* low-density a-InGaZnO4 model with ρ = 5.24 g·cm⁻³, O atom (bonded to 1 In, 2 Ga and 1 Zn; 3.37 Å from the defect) at an O vacancy holding one H (charge +1; as H on metal; the missing O was bonded to 2 In and 2 Zn; nearest metals Zn at 1.7 Å, In at 2.3 Å, Zn at 2.4 Å, In at 2.8 Å and Zn at 4.3 Å): HSE06 on r²SCAN geometries (remark: such values missed their lab check; a learned potential made the glass; includes a lasting rearrangement of the glass) quadrupole coupling C_Q of ¹⁷O -0.88 MHz